When the zirconium aluminum phosphide Zr10Al3P3 (space group P-62m, no. 189) is calculated with r²SCAN, the DOS near E_F (about ±0.4 eV) is 0.517 states/eV per atom.
When Mo3 Se3 Te5 Ti1 (space group P3m1, no. 156) is calculated with LDA, the DOS near E_F (about ±0.4 eV) is 0.296 states/eV per atom.
When PbSi7C4Ge4 (space group P3m1) (at 7.5 GPa) is calculated with PBEsol, the DOS near E_F (about ±0.4 eV) is 0.277 states/eV per atom.
We ran PBE on Cd7 S2 Se5 (space group R-3m, no. 166) (remark: doubtful) and found that its DOS near E_F (about ±0.4 eV) is 0.149 states/eV per atom.
When C1 Ge7 Si8 (space group Amm2, no. 38) is calculated with GFN1-xTB (tight binding), the DOS near E_F (about ±0.4 eV) is 0.084 states/eV per atom.
When Fe8Co7Ni (space group P4/mmm) is calculated with WC, the DOS near E_F (about ±0.4 eV) is 0.813 states/eV per atom, the spin polarisation near the Fermi level is -59.13 % and the maximum atom-resolved spin moment is 2.839 μ_B.
We ran r2SCAN+D3(BJ) on S3 Te5 W4 (space group Pm, no. 6) (+2% strain applied along the [010] axis) and found that its DOS near E_F (about ±0.4 eV) is 0.226 states/eV per atom, its ΔE vs. the undeformed cell is 4.335 meV per atom and its uniaxial stress (tension positive) is 2.804 GPa.
We ran vdW-DF-cx on the zirconium titanium nitride ZrTi6N7 (space group C2/m, no. 12) (-1.6% biaxial strain parallel to (001)) and found that its DOS near E_F (about ±0.4 eV) is 0.403 states/eV per atom.